## RbIn₂TiCl₆ [R3], +1.5% biaxial strain in the (0001) plane
MS-B86bl results
computed Eg: 0.0 eV

## PrSCl [P4/nmm]
LC-ωPBE results
computed Eg: 6.5 eV

## Mo₂CrTaN₄ [P3̄m1]
HSE results
computed Eg: 0.0 eV

## SrAl2TiO6 [R32]
LDA results
computed Eg: 1.9 eV